r²SCAN predicts that Hg3S2F2 in I213 (remark: signs depend on the cell's orientation) has a d14 coefficient for second-harmonic generation of -0.62 pm/V.

r²SCAN gives Mg2Si5N8 in Cc (remark: signs depend on the cell's orientation) a d13 coefficient for second-harmonic generation of 1.00 pm/V, a d33 coefficient for second-harmonic generation of -0.91 pm/V, a d11 coefficient for second-harmonic generation of -0.37 pm/V, a d31 coefficient for second-harmonic generation of 0.35 pm/V, a d32 coefficient for second-harmonic generation of 0.30 pm/V and a d12 coefficient for second-harmonic generation of -0.24 pm/V.

r²SCAN predicts that GaInMg3O6 in R3m (remark: signs depend on the cell's orientation) has a d33 coefficient for second-harmonic generation of -0.67 pm/V, a d22 coefficient for second-harmonic generation of -0.20 pm/V and a d31 coefficient for second-harmonic generation of 0.09 pm/V.

r²SCAN gives ZnSnAsP in I212121 (remark: signs depend on the cell's orientation) a d14 coefficient for second-harmonic generation of 139 pm/V.

r²SCAN predicts that BiSr2Ba2SbO in I4mm (remark: signs depend on the cell's orientation) has a d33 coefficient for second-harmonic generation of 10.0 pm/V and a d31 coefficient for second-harmonic generation of 0.46 pm/V.

r²SCAN gives indium nitrate (In(NO3)3) in Cc (remark: signs depend on the cell's orientation) a d33 coefficient for second-harmonic generation of -2.85 pm/V, a d12 coefficient for second-harmonic generation of -0.92 pm/V, a d11 coefficient for second-harmonic generation of 0.71 pm/V, a d13 coefficient for second-harmonic generation of -0.44 pm/V, a d31 coefficient for second-harmonic generation of 0.43 pm/V and a d32 coefficient for second-harmonic generation of -0.40 pm/V.

r²SCAN gives GaMgON in Pca21 (remark: signs depend on the cell's orientation) a d33 coefficient for second-harmonic generation of -0.57 pm/V, a d32 coefficient for second-harmonic generation of -0.28 pm/V and a d31 coefficient for second-harmonic generation of -0.23 pm/V.

r²SCAN predicts that InAuZr in F-43m (remark: signs depend on the cell's orientation) has a d14 coefficient for second-harmonic generation of -426 pm/V.

r²SCAN predicts that IrSi3P2 in P1 (remark: signs depend on the cell's orientation) has a d33 coefficient for second-harmonic generation of -103 pm/V, a d13 coefficient for second-harmonic generation of -44.8 pm/V, a d16 coefficient for second-harmonic generation of -31.8 pm/V, a d11 coefficient for second-harmonic generation of 27.8 pm/V, a d12 coefficient for second-harmonic generation of 17.4 pm/V and a d14 coefficient for second-harmonic generation of -14.7 pm/V.

r²SCAN gives YAgTeSe in P21 (remark: signs depend on the cell's orientation) a d22 coefficient for second-harmonic generation of -51.5 pm/V, a d16 coefficient for second-harmonic generation of 19.7 pm/V, a d23 coefficient for second-harmonic generation of -15.6 pm/V and a d14 coefficient for second-harmonic generation of 2.12 pm/V.

r²SCAN gives Ba2In2O5 in Ima2 (remark: signs depend on the cell's orientation) a d31 coefficient for second-harmonic generation of -2.12 pm/V, a d33 coefficient for second-harmonic generation of -0.75 pm/V and a d32 coefficient for second-harmonic generation of -0.47 pm/V.

r²SCAN gives BaPdI4O12 in P1 (remark: signs depend on the cell's orientation) a d33 coefficient for second-harmonic generation of -13.1 pm/V, a d23 coefficient for second-harmonic generation of 3.67 pm/V, a d32 coefficient for second-harmonic generation of -3.06 pm/V, a d13 coefficient for second-harmonic generation of 2.60 pm/V, a d11 coefficient for second-harmonic generation of 2.21 pm/V and a d12 coefficient for second-harmonic generation of 1.02 pm/V.

r²SCAN predicts that Si2Te3S in Cm (remark: signs depend on the cell's orientation) has a d11 coefficient for second-harmonic generation of -15.8 pm/V, a d33 coefficient for second-harmonic generation of 6.89 pm/V, a d32 coefficient for second-harmonic generation of 6.52 pm/V, a d12 coefficient for second-harmonic generation of 5.66 pm/V, a d13 coefficient for second-harmonic generation of -5.19 pm/V and a d31 coefficient for second-harmonic generation of 0.24 pm/V.

r²SCAN gives SrBaNF in R3m (remark: signs depend on the cell's orientation) a d22 coefficient for second-harmonic generation of -48.6 pm/V, a d31 coefficient for second-harmonic generation of -27.3 pm/V and a d33 coefficient for second-harmonic generation of -2.11 pm/V.

r²SCAN predicts that Ti2CaBaN4 in P4mm (remark: signs depend on the cell's orientation) has a d33 coefficient for second-harmonic generation of 22.3 pm/V and a d31 coefficient for second-harmonic generation of 13.0 pm/V.

r²SCAN gives Sr2As6O11 in P1 (remark: signs depend on the cell's orientation) a d11 coefficient for second-harmonic generation of -1.91 pm/V, a d32 coefficient for second-harmonic generation of 1.86 pm/V, a d22 coefficient for second-harmonic generation of 1.26 pm/V, a d23 coefficient for second-harmonic generation of 1.03 pm/V, a d14 coefficient for second-harmonic generation of -0.62 pm/V and a d33 coefficient for second-harmonic generation of 0.43 pm/V.

r²SCAN gives zinc tantalate (ZnTa2O6) in P321 (remark: signs depend on the cell's orientation) a d11 coefficient for second-harmonic generation of -0.22 pm/V.

r²SCAN gives GaMg2PN4 in Pmn21 (remark: signs depend on the cell's orientation) a d33 coefficient for second-harmonic generation of -1.79 pm/V, a d32 coefficient for second-harmonic generation of 1.65 pm/V and a d31 coefficient for second-harmonic generation of 0.71 pm/V.

r²SCAN predicts that Mg2HgSe3 in Cc (remark: signs depend on the cell's orientation) has a d33 coefficient for second-harmonic generation of -30.1 pm/V, a d12 coefficient for second-harmonic generation of -18.7 pm/V, a d11 coefficient for second-harmonic generation of 18.1 pm/V, a d32 coefficient for second-harmonic generation of 13.4 pm/V, a d31 coefficient for second-harmonic generation of 12.5 pm/V and a d13 coefficient for second-harmonic generation of 0.95 pm/V.

r²SCAN gives CuY3SiSe7 in P63 (remark: signs depend on the cell's orientation) a d33 coefficient for second-harmonic generation of 9.10 pm/V and a d31 coefficient for second-harmonic generation of 2.22 pm/V.

r²SCAN predicts that trigonal kalsilite (AlKSiO4) (remark: signs depend on the cell's orientation) has a d11 coefficient for second-harmonic generation of 0.40 pm/V, a d33 coefficient for second-harmonic generation of 0.34 pm/V and a d31 coefficient for second-harmonic generation of -0.22 pm/V.

r²SCAN predicts that Al2Ag2Te3Se in C2 (remark: signs depend on the cell's orientation) has a d23 coefficient for second-harmonic generation of 29.9 pm/V, a d14 coefficient for second-harmonic generation of 22.6 pm/V, a d16 coefficient for second-harmonic generation of -21.3 pm/V and a d22 coefficient for second-harmonic generation of 8.28 pm/V.

r²SCAN gives Ca10O25P6 in P-6 (remark: signs depend on the cell's orientation) a d11 coefficient for second-harmonic generation of -0.92 pm/V and a d22 coefficient for second-harmonic generation of 0.52 pm/V.

r²SCAN predicts that SnHf3O8 in P2 (remark: signs depend on the cell's orientation) has a d22 coefficient for second-harmonic generation of -0.30 pm/V, a d23 coefficient for second-harmonic generation of 0.29 pm/V, a d14 coefficient for second-harmonic generation of 0.29 pm/V and a d16 coefficient for second-harmonic generation of -0.12 pm/V.

r²SCAN gives Ca3Sr3As4P2 in P-62m (remark: signs depend on the cell's orientation) a d11 coefficient for second-harmonic generation of 4.52 pm/V.

r²SCAN predicts that GaBiTe in Cm (remark: signs depend on the cell's orientation) has a d12 coefficient for second-harmonic generation of 47.0 pm/V, a d11 coefficient for second-harmonic generation of -36.0 pm/V, a d32 coefficient for second-harmonic generation of -34.3 pm/V, a d13 coefficient for second-harmonic generation of -15.5 pm/V, a d31 coefficient for second-harmonic generation of -12.1 pm/V and a d33 coefficient for second-harmonic generation of 11.5 pm/V.

r²SCAN gives CaAl2SiO6 in C2 (remark: signs depend on the cell's orientation) a d22 coefficient for second-harmonic generation of -0.49 pm/V, a d23 coefficient for second-harmonic generation of 0.34 pm/V, a d16 coefficient for second-harmonic generation of 0.03 pm/V and a d14 coefficient for second-harmonic generation of 0.02 pm/V.

r²SCAN gives lithium zinc germanate (Li2ZnGeO4) in Pmn21 (remark: signs depend on the cell's orientation) a d33 coefficient for second-harmonic generation of 1.37 pm/V, a d32 coefficient for second-harmonic generation of -0.36 pm/V and a d31 coefficient for second-harmonic generation of -0.20 pm/V.

r²SCAN gives SnMgSr2O5 in Cmc21 (remark: signs depend on the cell's orientation) a d32 coefficient for second-harmonic generation of 2.18 pm/V, a d31 coefficient for second-harmonic generation of -0.95 pm/V and a d33 coefficient for second-harmonic generation of -0.19 pm/V.

r²SCAN gives CH3NH3AsO2·H2O in P21 (remark: signs depend on the cell's orientation) a d22 coefficient for second-harmonic generation of 0.45 pm/V, a d23 coefficient for second-harmonic generation of 0.21 pm/V, a d14 coefficient for second-harmonic generation of 0.19 pm/V and a d16 coefficient for second-harmonic generation of -0.07 pm/V.

r²SCAN predicts that Li8N2Te in I41md (remark: signs depend on the cell's orientation) has a d33 coefficient for second-harmonic generation of 1.29 pm/V and a d31 coefficient for second-harmonic generation of -1.17 pm/V.

r²SCAN predicts that PZT 75/25 (Pb4Zr3TiO12) in P1 (remark: signs depend on the cell's orientation) has a d22 coefficient for second-harmonic generation of -8.78 pm/V, a d33 coefficient for second-harmonic generation of 4.83 pm/V, a d31 coefficient for second-harmonic generation of -3.64 pm/V, a d16 coefficient for second-harmonic generation of -3.05 pm/V, a d32 coefficient for second-harmonic generation of 2.62 pm/V and a d11 coefficient for second-harmonic generation of -1.55 pm/V.